Calculated properties

compound, symmetry, method, result
trigonal PdTc2Ti3, P-3m1, DFT (r2SCAN), volume 14.9 Å3/atom
monoclinic BiLuSrBaO6, Pc, DD-r2SCANH with spin-orbit coupling, DD-r2SCANH minimum direct gap minus fundamental gap 0.27 eV